First-principles data

- GeSe2 glass, one Kr atom, at one cell's lowest site, centred 3.33 Å from the nearest atom of the undisturbed glass, closest contact Kr to Se 3.52 Å, at rest: r2SCAN+rVV10 (remark: a learned potential made the glass) Bader atomic charge Q(Kr) -0.03 e, displacement of the most displaced atom of the amorphous host 0.23 Å, glass deformation energy E_def 0.05 eV